First-principles data

Bi2YO4Br [No. 123] by DFT (r2SCAN) → enthalpy of formation -2.17 eV/atom
ZnTl3F5 [No. 1] by DFT (r2SCAN) → enthalpy of formation -2.10 eV/atom
Y2Ru2Al [C2/c] by DFT (r2SCAN) → enthalpy of formation -0.50 eV/atom
actinium oxyfluoride (AcOF) [No. 166] by r2SCAN+D4 → enthalpy of formation -4.17 eV/atom